SrAl2H2 (P-3m1) was studied in r2SCAN, where its mass density equals 2.83 g cm⁻³, its formation energy ΔE_cp relative to the most competing phases equals 15 meV atom⁻¹ and its electronic density of states at the Fermi level N(E_F) equals 0.05 per eV per atom.

Within PBEsol, Ag₆CdZn (Fm3̄m) is found to have a mass density of 10.28 g cm⁻³ and an electronic density of states at the Fermi level N(E_F) of 0.26 per eV per atom.

Within r2SCAN, Sb2O2BrCl (Pm) is found to have a mass density of 4.29 g cm⁻³, a formation energy ΔE_cp relative to the most competing phases of 20 meV atom⁻¹ and an atomization energy per atom of 3.42 eV/atom.

Tl₂Ba₂AgO₆ (I4/mmm) was studied in r2SCAN, where its mass density equals 7.73 g cm⁻³, its formation energy ΔE_cp relative to the most competing phases equals 56 meV atom⁻¹, its atomization energy per atom equals 4.01 eV/atom and its electronic density of states at the Fermi level N(E_F) equals 0.12 per eV per atom.

HfTiCCl₂ (P2₁/m) was studied in PBEsol, where its mass density equals 5.96 g cm⁻³ and its electronic density of states at the Fermi level N(E_F) equals 0.31 per eV per atom.

Hg₃BO₃ (R3̄c) was studied in r2SCAN, where its mass density equals 8.11 g cm⁻³, its formation energy ΔE_cp relative to the most competing phases equals 52 meV atom⁻¹ and its atomization energy per atom equals 3.36 eV/atom.

Within r2SCAN+rVV10, CuInI₄ (P4̄3m) is found to have a mass density of 4.86 g cm⁻³, a formation energy ΔE_cp relative to the most competing phases of 196 meV atom⁻¹, an atomization energy per atom of 2.38 eV/atom and an electronic density of states at the Fermi level N(E_F) of 0.04 per eV per atom.

Zn₂Pt₃O₈ (R3̄m) was studied in r2SCAN, where its mass density equals 9.23 g cm⁻³, its formation energy ΔE_cp relative to the most competing phases equals 45 meV atom⁻¹ and its atomization energy per atom equals 4.19 eV/atom.

Re₃SnAs₆ (R3̄m) was studied in r2SCAN+rVV10, where its mass density equals 10.78 g cm⁻³, its formation energy ΔE_cp relative to the most competing phases equals 21 meV atom⁻¹ and its atomization energy per atom equals 4.67 eV/atom.

Within r2SCAN+rVV10, Cs₂InCl₄ (C2/m) is found to have a mass density of 3.45 g cm⁻³, a formation energy ΔE_cp relative to the most competing phases of 54 meV atom⁻¹ and an atomization energy per atom of 3.27 eV/atom.

NO₂Cl (nitryl chloride) (Cmcm) was studied in optB86b-vdW, where its mass density equals 1.66 g cm⁻³.

BiZn₂O₂(PO₄) (Pnma) was studied in r2SCAN, where its mass density equals 6.31 g cm⁻³, its formation energy ΔE_cp relative to the most competing phases equals 11 meV atom⁻¹ and its atomization energy per atom equals 4.46 eV/atom.

KZr₃C₂O₂ (P3m1) was studied in PBEsol, where its mass density equals 5.67 g cm⁻³ and its electronic density of states at the Fermi level N(E_F) equals 0.12 per eV per atom.

Within r2SCAN, HgZn₄Cl₆ (P4̄m2) is found to have a mass density of 3.96 g cm⁻³, a formation energy ΔE_cp relative to the most competing phases of 84 meV atom⁻¹, an atomization energy per atom of 2.33 eV/atom and an electronic density of states at the Fermi level N(E_F) of 0.08 per eV per atom.

Within r2SCAN, ScIrAl₅ (P4/mmm) is found to have a mass density of 5.19 g cm⁻³, a formation energy ΔE_cp relative to the most competing phases of 7 meV atom⁻¹, an atomization energy per atom of 4.85 eV/atom and an electronic density of states at the Fermi level N(E_F) of 0.27 per eV per atom.

Zr₂SiAs₃ (P4̄m2) was studied in r2SCAN, where its mass density equals 6.49 g cm⁻³, its formation energy ΔE_cp relative to the most competing phases equals 33 meV atom⁻¹, its atomization energy per atom equals 5.01 eV/atom and its electronic density of states at the Fermi level N(E_F) equals 0.26 per eV per atom.